Calculated properties

Formula  Symmetry  Case  Method  Remark  Isotropic ²⁷Al hyperfine coupling a [MHz]  Axial ²⁷Al hyperfine coupling b (A∥ = a + 2b) [MHz]
AlN  -  scandium-nitrogen pair (Sc_Al–N_i), charge +2, spin 1/2, about Cs symmetry, nucleus: Al with 4 N at 1.85 to 1.95 Å, 4.49 Å from the atom with the most spin, mean of 2 alike  r2SCAN on HSE06 geometries  the isotropic part lacks core polarization  2.87  0.54
alpha-Al2O3  #167  hafnium-nitrogen pair (HfAl–NO), charge +1, spin 1/2, about C1 symmetry, nucleus: Al with 5 O at 1.81 to 2.04 Å and 1 N at 1.93 Å, 1.93 Å from the atom with the most spin  PBEsol on HSE06 geometries  the isotropic part lacks core polarization  -20.5  1.15